Lu-Si divacancy in LuSi (Cmcm, orthorhombic) was studied in GGA-PBEsol (remark: the same calculation in r2SCAN missed its lab check on diffusion in compounds; a lower path may exist), where its migration energy along a equals 1.74 eV, its diffusion activation energy Q along the a axis, defect formation plus migration, stoichiometric composition at 300 °C equals 5.50 eV, its Em along b equals 2.01 eV and its activation energy Q for diffusion ∥ b, defect formation energy plus migration barrier, stoichiometric compound at 300 °C equals 5.78 eV.